First-principles data

Crystal  System  Functional  Remark  Ionization energy of occupied level 26, counted from the highest, degenerate levels grouped [eV]  Ionization energy of occupied level 27, counted from the highest, degenerate levels grouped [eV]  Ionization energy of occupied level 28, counted from the highest, degenerate levels grouped [eV]  Ionization energy of occupied level 29, counted from the highest, degenerate levels grouped [eV]  Ionization energy of occupied level 30, counted from the highest, degenerate levels grouped [eV]  Ionization energy of occupied level 31, counted from the highest, degenerate levels grouped [eV]
gaseous ZnCl(iPr-amd)  name: chloro(N,N'-diisopropylacetamidinato)zinc  G0W0@ωB97X-D3(BJ)//ωB97X-D3(BJ)  not checked against measurements  22.5  23.5  23.8  25.2  27.0  29.3